Simulation summary

PBE0-D3(BJ)//ωB97X-D3(BJ) gives the gas-phase dissociation BMe(NH2) → BMe + NH2 (remark: not checked against measurements) a bond dissociation energy at 0 K of 4.82 eV.
CCSD(T)//ωB97X-D3(BJ) predicts that the dissociation of gaseous NiI(NH₂) into NiI and NH₂ (remark: not checked against measurements) has a bond dissociation energy at 0 K of 2.94 eV.
B2GP-PLYP-D3(BJ)//ωB97X-D3(BJ) gives the gas-phase dissociation CF2I2 → CF2I + I (remark: not checked against measurements) a bond dissociation energy at 0 K of 1.96 eV.
B2GP-PLYP-D3(BJ)//ωB97X-D3(BJ) gives the gas-phase dissociation AsH(tBu) → AsH + tBu (remark: not checked against measurements) a bond dissociation energy at 0 K of 2.21 eV.
CCSD(T)//ωB97X-D3(BJ) predicts that the gas-phase dissociation ZrCl3(OMe) → ZrCl2(OMe) + Cl (remark: not checked against measurements) has a bond dissociation energy at 0 K of 4.99 eV.
B2GP-PLYP-D3(BJ)//ωB97X-D3(BJ) predicts that the gas-phase dissociation HfCl(NMe2) → Hf(NMe2) + Cl (remark: not checked against measurements; the spin-orbit correction may lower a closed shell slightly too much) has a bond dissociation energy at 0 K of 5.29 eV.
ωB97M-V//ωB97X-D3(BJ) predicts that SnFCl → SnCl + F (gas phase) (remark: not checked against measurements) has a bond dissociation energy at 0 K of 5.07 eV.
B2GP-PLYP-D3(BJ)//ωB97X-D3(BJ) predicts that the gas-phase dissociation GaMeI2 → GaMeI + I (remark: not checked against measurements) has a bond dissociation energy at 0 K of 3.12 eV.